{"formula": "Ba2RaAl3Si3H3", "sg": "R3, #146", "xc": "PET-MAD-S 1.6 (machine-learned potential)", "ΔE_f [eV per atom]": -0.49}
{"formula": "cobalt antimonate (10-11) surface", "sg": "P-31m, #162", "case": "film 9.4 angstroms in thickness", "xc": "DFT-r2SCAN", "remark": "not the ground state", "electron affinity (EA) [eV]": 5.64}
{"formula": "Sc2RuZn4", "sg": "P4/nmm, #129", "xc": "DFT-HSE06", "DOS within ~0.4 eV of E_F [states/eV per atom]": 0.159}
{"formula": "wurtzite-stannite Cu2ZnGeS4", "sg": "Pmn21", "case": "Pt substituting for Cu, 1 in 8", "xc": "DFT-PBEsol", "M_tot per cell [μ_B]": 0.999, "highest spin magnetic moment among all atomic sites [μ_B]": 0.269}
{"formula": "V2GaC", "sg": "P63/mmc", "case": "Ru substituting for V, 1 in 16", "xc": "r²SCAN+rVV10", "substitution energy [eV]": 1.41}
{"formula": "SrLa2SnO6 (001) surface", "sg": "P2_1/c, #14", "case": "film 9.0 angstroms in thickness", "xc": "DFT-PBEsol", "E_surf [J/m2]": 0.86}
{"formula": "Y3FeAg", "sg": "P21/m", "case": "(010) surface, 7.6 Å film", "xc": "SG4", "workfunction [eV]": 2.69}
{"formula": "SrNi4O8", "sg": "R-3m, #166", "case": "nitrogen replacing nickel (NNi) (site 1 of 2), 6.25% N doping", "xc": "DFT-r2SCAN", "spin polarisation near the Fermi level [%]": 48.34, "M_tot per cell [μ_B]": 6.996}
{"formula": "Ba6MoW3O18", "sg": "R3, #146", "xc": "PET-OMAD-S (machine-learned potential)", "G_H [GPa]": 26.81, "aggregate Young's modulus Y (VRH) [GPa]": 71.77, "highest Gamma-point phonon wavenumber of the calculated cell [cm-1]": 843.2, "ΔE_mix vs. R-3c Ba3W2O9 and R-3c Ba3Mo2O9 [meV atom⁻¹]": -0.460, "polycrystalline Poisson's ratio ν (Hill average)": 0.339, "polycrystalline P-wave velocity [km s⁻¹]": 3.914}
{"formula": "Pb3S2Se (001) surface", "sg": "Immm, #71", "case": "film 12.7 angstroms in thickness", "xc": "HISS", "calculated direct gap E_g,dir [eV]": 1.841}
{"formula": "Ag2TeS", "sg": "Cmc2_1, #36", "case": "neutral silver vacancy defect (VAg) (next to 3 Ag, 1 S and 2 Te), 32 atoms/cell", "xc": "DFT-PBEsol", "DOS within ~0.4 eV of E_F [states/eV per atom]": 0.167}
{"formula": "Ta5Si3", "sg": "Fmmm", "case": "Pb substituting for Ta (11-fold site), 1 in 20", "xc": "rVV10", "remark": "doubtful: it includes the strain energy of another functional's geometry", "substitution energy [eV]": 4.59}